First-principles data

In2O3 (Ia-3) with Ge on 6.25% of the In sites (1.9×10²¹ cm⁻³), periodic array of neutral dopants, site beside 6 O, at the undoped r2SCAN lattice, site symmetry -3; DFT (r2SCAN) (remark: not checked against measurements; another form is close in energy, and other methods may prefer it); mean nearest-neighbor distance of Ge: 1.961 Å; displacement of Ge from the lattice site: 0.00 Å; mean nearest-neighbor distance of the replaced atom in the undoped host: 2.183 Å; mean linear lattice strain if the cell were freed: -0.355 %; linear lattice strain per dopant density: -1.86 Å³; computed change in the band gap from the dopants' lattice strain alone: 0.060 eV
cubic SiC (3C, F-43m) with 6.25% of the silicon atoms replaced by germanium (3.0×10²¹ cm⁻³), periodic array of neutral dopants, at the undoped r2SCAN lattice, site symmetry -43m; DFT (r2SCAN) (remark: not checked against measurements); mean nearest-neighbor distance of Ge: 1.956 Å; displacement of Ge from the lattice site: 0.00 Å; mean nearest-neighbor distance of the replaced atom in the undoped host: 1.887 Å
4H-SiC (P63mc) with Ge on 2.78% of the Si sites (1.3×10²¹ cm⁻³), periodic array of neutral dopants, site beside 4 C (hexagonal), at the undoped r2SCAN lattice, site symmetry 3m; DFT (r2SCAN) (remark: not checked against measurements; another form is close in energy, and other methods may prefer it); mean nearest-neighbor distance of Ge: 1.956 Å; shortest nearest-neighbor distance of Ge: 1.953 Å; longest nearest-neighbor distance of Ge: 1.965 Å; displacement of Ge from the lattice site: 0.00 Å; mean nearest-neighbor distance of the replaced atom in the undoped host: 1.888 Å; mean linear lattice strain if the cell were freed: 0.138 %
heavily germanium-doped silicon (Fd-3m, 3.12% of sites substituted, 1.5×10²¹ cm⁻³), periodic array of neutral dopants, at the undoped r2SCAN lattice, site symmetry -43m; DFT (r2SCAN) (remark: not checked against measurements); mean nearest-neighbor distance of Ge: 2.393 Å; displacement of Ge from the lattice site: 0.00 Å; mean nearest-neighbor distance of the replaced atom in the undoped host: 2.357 Å
InGaZnO4 (R3m) with Ge on 6.25% of the In sites (7.7×10²⁰ cm⁻³), crystal with Ga and Zn in separate layers, periodic array of neutral dopants, at the undoped r2SCAN lattice, site symmetry 3m; DFT (r2SCAN) (remark: not checked against measurements); mean nearest-neighbor distance of Ge: 1.965 Å; shortest nearest-neighbor distance of Ge: 1.956 Å; longest nearest-neighbor distance of Ge: 1.975 Å; displacement of Ge from the lattice site: 0.00 Å; mean nearest-neighbor distance of the replaced atom in the undoped host: 2.188 Å
cubic SiC (3C, F-43m) with 3.12% of the silicon atoms replaced by germanium (1.5×10²¹ cm⁻³), periodic array of neutral dopants, at the undoped r2SCAN lattice, site symmetry -43m; DFT (r2SCAN) (remark: not checked against measurements); mean nearest-neighbor distance of Ge: 1.957 Å; displacement of Ge from the lattice site: 0.00 Å; mean nearest-neighbor distance of the replaced atom in the undoped host: 1.887 Å